* Se5S (space group P2/c), temperature: 600, bands: hse06, carriers: electrons, doping: 19: phonons at Γ and the response to a field (r2SCAN+rVV10) low-frequency dielectric constant used as input to AMSET 8.7, effective energy of the polar optical phonons 15 meV
* La3Cu3BiSb3 (space group C2): phonons at Γ and the response to a field (r2SCAN) low-frequency dielectric constant used as input to AMSET 28.5, effective energy of the polar optical phonons 16 meV
* magnesium mercury arsenide Mg3HgAs16 (space group C2), temperature: 300, bands: hse06, carriers: holes, doping: 19: phonons at Γ and the response to a field (r2SCAN) low-frequency dielectric constant used as input to AMSET 19.8, effective energy of the polar optical phonons 9 meV
* magnesium niobium selenide MgNb4Se8 (space group F-43m), temperature: 600, bands: hse06, carriers: holes, doping: 19: phonons at Γ and the response to a field (r2SCAN) low-frequency dielectric constant used as input to AMSET 19.7, effective energy of the polar optical phonons 23 meV
* bismuth cadmium iodide BiCdI2 (space group P-3m1), temperature: 600, bands: hse06, carriers: electrons, doping: 19: phonons at Γ and the response to a field (r2SCAN+rVV10) low-frequency dielectric constant used as input to AMSET 12.1, effective energy of the polar optical phonons 14 meV
* NaBiSe2 (space group Fd-3m), temperature: 600, bands: hse06, carriers: electrons, doping: 19: phonons at Γ and the response to a field (r2SCAN+rVV10) low-frequency dielectric constant used as input to AMSET 45.1, effective energy of the polar optical phonons 20 meV
* SrGe2As2 (space group P42mc), temperature: 300, bands: hse06, carriers: holes, doping: 19: phonons at Γ and the response to a field (r2SCAN) low-frequency dielectric constant used as input to AMSET 21.1, effective energy of the polar optical phonons 16 meV
* tetragonal lead(II) tungstate, temperature: 900, bands: hse06, carriers: electrons, doping: 19: phonons at Γ and the response to a field (r2SCAN+U) low-frequency dielectric constant used as input to AMSET 23.8, effective energy of the polar optical phonons 31 meV
* Au2SbAsTe2 (space group P21/c), temperature: 600, bands: hse06, carriers: electrons, doping: 19: phonons at Γ and the response to a field (r2SCAN+rVV10) low-frequency dielectric constant used as input to AMSET 37.0, effective energy of the polar optical phonons 14 meV
* strontium platinum arsenide Sr3PtAs2 (space group R-3c), temperature: 600, bands: hse06, carriers: electrons, doping: 19: phonons at Γ and the response to a field (r2SCAN) low-frequency dielectric constant used as input to AMSET 16.1, effective energy of the polar optical phonons 18 meV
* Ag2ZnSiTe4 (space group I-4), temperature: 600, bands: hse06, carriers: holes, doping: 19: phonons at Γ and the response to a field (r2SCAN) low-frequency dielectric constant used as input to AMSET 11.3, effective energy of the polar optical phonons 21 meV
* Cu2Ga2Se3S (space group C2): phonons at Γ and the response to a field (r2SCAN) low-frequency dielectric constant used as input to AMSET 11.3, effective energy of the polar optical phonons 32 meV
* CuAuSiTe3 (space group Cc), temperature: 600, bands: hse06, carriers: electrons, doping: 19: phonons at Γ and the response to a field (r2SCAN) low-frequency dielectric constant used as input to AMSET 17.2, effective energy of the polar optical phonons 15 meV
* cesium sodium gallium antimonide CsNa3Ga4Sb16 (space group Pm), temperature: 600, bands: hse06, carriers: electrons, doping: 19: phonons at Γ and the response to a field (r2SCAN+rVV10) low-frequency dielectric constant used as input to AMSET 17.9, effective energy of the polar optical phonons 12 meV
* BaTe3 (space group P-421m), temperature: 600, bands: hse06, carriers: holes, doping: 19: phonons at Γ and the response to a field (r2SCAN+rVV10) low-frequency dielectric constant used as input to AMSET 21.7, effective energy of the polar optical phonons 13 meV
* potassium molybdenum oxide KMo2O4 (space group P-1), temperature: 900, bands: hse06, carriers: electrons, doping: 19: phonons at Γ and the response to a field (r2SCAN) low-frequency dielectric constant used as input to AMSET 13.3, effective energy of the polar optical phonons 43 meV
* cesium copper vanadium telluride CsCu2VTe4 (space group C2), temperature: 600, bands: hse06, carriers: holes, doping: 19: phonons at Γ and the response to a field (r2SCAN+rVV10) low-frequency dielectric constant used as input to AMSET 10.5, effective energy of the polar optical phonons 9 meV
* α-germanium monotelluride (space group R3m), temperature: 600, bands: hse06, carriers: electrons, doping: 19: phonons at Γ and the response to a field (r2SCAN) low-frequency dielectric constant used as input to AMSET 59.1, effective energy of the polar optical phonons 20 meV
* thallium copper hafnium sulfide TlCuHfS3 (space group Pnma): phonons at Γ and the response to a field (r2SCAN) low-frequency dielectric constant used as input to AMSET 23.1, effective energy of the polar optical phonons 21 meV
* Cu2SiTe2Se (space group Cmc21): phonons at Γ and the response to a field (r2SCAN) low-frequency dielectric constant used as input to AMSET 14.4, effective energy of the polar optical phonons 31 meV
* KNa3InGa3BiSb15 (space group Pm): phonons at Γ and the response to a field (r2SCAN+rVV10) low-frequency dielectric constant used as input to AMSET 17.8, effective energy of the polar optical phonons 14 meV
* Lu3Au3Bi4 intermetallic (space group I-43d), temperature: 300, bands: hse06, carriers: holes, doping: 19: phonons at Γ and the response to a field (r2SCAN+rVV10) low-frequency dielectric constant used as input to AMSET 43.0, effective energy of the polar optical phonons 11 meV
* CuAu3Ga3AlTe8 (space group P-4), temperature: 600, bands: hse06, carriers: holes, doping: 19: phonons at Γ and the response to a field (r2SCAN+rVV10) low-frequency dielectric constant used as input to AMSET 16.2, effective energy of the polar optical phonons 14 meV
* silver telluride AgTe7 (space group C2), temperature: 600, bands: hse06, carriers: electrons, doping: 19: phonons at Γ and the response to a field (r2SCAN+rVV10) low-frequency dielectric constant used as input to AMSET 37.3, effective energy of the polar optical phonons 11 meV
* disilicon tritelluride (space group C2), temperature: 600, bands: hse06, carriers: electrons, doping: 19: phonons at Γ and the response to a field (r2SCAN) low-frequency dielectric constant used as input to AMSET 8.4, effective energy of the polar optical phonons 27 meV
* silver scandium selenide AgScSe2 (space group R3m), temperature: 300, bands: hse06, carriers: holes, doping: 19: phonons at Γ and the response to a field (r2SCAN) low-frequency dielectric constant used as input to AMSET 17.1, effective energy of the polar optical phonons 30 meV
* magnesium arsenide MgAs4 (space group P41212), temperature: 300, bands: hse06, carriers: holes, doping: 19: phonons at Γ and the response to a field (r2SCAN) low-frequency dielectric constant used as input to AMSET 14.5, effective energy of the polar optical phonons 23 meV
* strontium bismuth telluride Sr4Bi2Te (space group I-42d), temperature: 600, bands: hse06, carriers: electrons, doping: 19: phonons at Γ and the response to a field (r2SCAN) low-frequency dielectric constant used as input to AMSET 17.5, effective energy of the polar optical phonons 16 meV
* silver gold tin phosphide Ag3Au3Sn10P12 (space group R3m), temperature: 600, bands: hse06, carriers: holes, doping: 19: phonons at Γ and the response to a field (r2SCAN+rVV10) low-frequency dielectric constant used as input to AMSET 22.4, effective energy of the polar optical phonons 14 meV
* rubidium copper tantalum telluride RbCu2TaTe4 (space group Pma2), temperature: 300, bands: hse06, carriers: electrons, doping: 19: phonons at Γ and the response to a field (r2SCAN) low-frequency dielectric constant used as input to AMSET 7.3, effective energy of the polar optical phonons 10 meV
* Ca7Sn2Bi2 intermetallic (space group R-3m), temperature: 900, bands: hse06, carriers: holes, doping: 19: phonons at Γ and the response to a field (r2SCAN) low-frequency dielectric constant used as input to AMSET 15.5, effective energy of the polar optical phonons 21 meV
* perovskite barium hafnium sulfide, temperature: 600, bands: hse06, carriers: electrons, doping: 19: phonons at Γ and the response to a field (r2SCAN+rVV10) low-frequency dielectric constant used as input to AMSET 44.4, effective energy of the polar optical phonons 34 meV